First-principles data

With MN15-L, we obtain for Ag$_2$SbAsSe$_2$ (Pmn2$_1$, no. 31) a median energy of the optical transitions of 3.018 eV.
Calculations on SnPb$_5$S$_3$Te$_3$ (Cm, no. 8) with MGGAC yield a median energy of the optical transitions of 3.094 eV.
With HSE06, we obtain for Al$_6$AsP$_5$ (R3, no. 146) a median energy of the optical transitions of 5.688 eV.
With SOGGA11-X, we obtain for Cd$_2$Hg$_4$S$_3$Se$_3$ (Cm, no. 8) a median energy of the optical transitions of 6.841 eV.
With HSE06, we obtain for RbCsAu$_4$AsP (F222, no. 22) a median energy of the optical transitions of 3.152 eV.
Calculations on Li$_{10}$CuAgO$_8$ (C2/m, no. 12) with N12-SX yield a median energy of the optical transitions of 6.552 eV.
Calculations on InGa$_4$Sb$_5$ (Imm2, no. 44) with r²SCANh yield a median energy of the optical transitions of 3.661 eV.
With PBEsol, we obtain for Mg2TeSO8 (P-4m2) a median energy of the optical transitions of 9.946 eV and an energy of mixing from MgSO4 and MgTeO4 in the F-43m structure of 14.09 meV/atom.
With PBEsol, we obtain for SrLu$_2$F$_8$ (C2/m, no. 12) a median energy of the optical transitions of 12.20 eV.
Calculations on Li replacing Na (LiNa) in NaGaO$_2$ (I-42d, no. 122) (1 in 8) with PBEsol yield a median energy of the optical transitions of 8.925 eV.
Calculations on InTaO$_4$ (I4$_1$md, no. 109) with SCAN yield a median energy of the optical transitions of 7.434 eV.
Calculations on Rb$_2$Tl$_4$TaNbSe$_8$ (P-42m, no. 111) with RS-DDH yield a median energy of the optical transitions of 5.396 eV.
Calculations on Mg$_4$TeSe$_3$ (Pm-3m, no. 221) with LDA yield a median energy of the optical transitions of 4.967 eV.
With N12, we obtain for ScInCrWO$_8$ (P3m1, no. 156) a median energy of the optical transitions of 5.837 eV.
Calculations on a neutral O monovacancy (VO) (4-fold site) in Sr$_2$BiNbO$_6$ (R3, no. 146) (30-atom cell) with r²SCAN yield a median energy of the optical transitions of 6.053 eV.
Calculations on Li$_2$AgVS$_3$Se (Cm, no. 8) with PBEsol yield a median energy of the optical transitions of 4.497 eV and an energy of mixing from Ag3VS3Se and Li3VS3Se in the R3m structure of -12.62 meV/atom.